Simulation summary

RbHS (space group P21/m) | DFT (PBEsol) | calculated smallest direct gap: 3.043 eV
hexagonal Mn (space group P63/mmc), substitutional Ni atom (site 1 of 2), 16.7% Ni-doped | r2SCAN meta-GGA (remark: doubtful: the average over energy may be far from the value at the Fermi level itself, and can even change the other way) | density of states within about 0.4 eV of the Fermi level: 1.302 states/eV per atom
monoclinic WO2F2 (space group Cc) | r²SCAN+rVV10 | lattice constant a: 9.126 Å | lattice constant b: 3.880 Å | lattice constant c: 7.656 Å | density: 6.850 g/cm³ | mean distance to the nearest neighbour: 1.808 Å | β of the conventional cell: 114.8 °
rhombohedral RhCo2Al4 (space group R-3m), neutral Rh monovacancy, 28-atom supercell, referenced to the pure elements | r2SCAN meta-GGA | formation energy: 2.78 eV
LuRhSn (space group P31m), Ag substituting for Rh (next to 6 Lu and 3 Sn), 1 in 9 | r2SCAN meta-GGA (remark: doubtful) | substitution energy: 0.96 eV
tetragonal Ru4Ga (space group I4/m) | r2SCAN meta-GGA | density of states within about 0.4 eV of the Fermi level: 1.146 states/eV per atom
La4HF3Cl8 (space group Imm2) | r2SCAN meta-GGA | mean electronic relative permittivity: 3.134 | long-wavelength refractive index (mean over directions): 1.770
tetragonal Y5SnTe4 (space group I4/m), neutral Y-on-Te antisite defect, 30-atom supercell, referenced to the pure elements | PET-OMAD-S (machine-learned potential) | formation energy: 5.41 eV
orthorhombic LaY3As4 (space group Cmmm), neutral Y-on-La antisite defect, periodic cell with 32 atoms | N12 | density of states within about 0.4 eV of the Fermi level: 0.142 states/eV per atom
trigonal PNO (space group P32), Si substituting for P, 1/18 substitution | r²SCAN+D3(BJ)-ATM | net spin moment of the cell: 1 μB | largest spin moment on one atom: 0.351 μB
triclinic Ba2LaRuO6 (space group P-1), Sc substituting for Ba, 1/6 substitution | WC (remark: not the ground state; doubtful: it includes the strain energy of another functional's geometry) | substitution energy: 0.12 eV
monoclinic FeTa2O6 (space group C2/m) | MS0 | magnetic moment: 0.44 μB per atom
B2 CoSi, Nb substituting for Co, 12.5% Nb-doped | DFT (PBEsol) (remark: doubtful) | net spin moment of the cell: 1.799 μB | largest spin moment on one atom: 0.333 μB
hexagonal La3MnInS7 (space group P63) | DFT (PBEsol) (remark: not the ground state) | magnetic moment: 0.42 μB per atom
Sc2AlIn3Te8 (space group C2/m) | BLYP (remark: doubtful: it includes the strain energy of another functional's geometry) | formation energy: -0.65 eV per atom
tetragonal ScGeSe (space group P4/nmm) | r2SCAN meta-GGA | density of states within about 0.2 eV of the Fermi level: 0.340 states/eV per atom
trigonal Sn5Ge4Si3 (space group P3m1), Mn substituting for Si (next to 3 Ge and 1 Sn), 1/9 substitution | HSE06 hybrid DFT (remark: doubtful) | net spin moment of the cell: 4.994 μB
pyrite CoS2, (001)-oriented surface, slab thickness = 8.1 Å | DFT (PBEsol) | density of states within about 0.2 eV of the Fermi level: 0.494 states/eV per atom | largest spin moment on one atom: 0.000 μB
cubic antiperovskite Ca3GeO (space group Pm-3m), H substituting for O, 1/7 substitution | DFT (PBEsol) | substitution energy: 6.16 eV
monoclinic PtPd8As2 (space group C2/m) | MACE-MPA-0 (machine-learned potential) | bulk modulus: 146 GPa
tetragonal NiAgCu2 (space group I4/mmm) | EAM (force field) | lowest optical phonon at the zone centre (negative if imaginary): 139.6 cm⁻¹
rhombohedral NaTbS2 (space group R-3m) | DFT (PBEsol) | volume: 22.2 Å³ per atom
CdSe (space group Fm-3m), Zn substituting for Cd, 1 in 16 | DFT (PBEsol) | lattice constant a: 5.625 Å | mean distance from the doped site to its 6 nearest neighbours: 2.766 Å | change in volume per atom: -0.170 %
orthorhombic Pd3Cu2Au3 (space group Amm2) | rSCAN | calculated band gap: 0.00 eV